At the r²SCAN level, aragonite-type EuCO3 (T = 300 K) shows a median free path (heat carriers) of 18 nm, a median speed (heat carriers) of 2.3 km/s and a median lifetime (heat carriers) of 7.1 ps.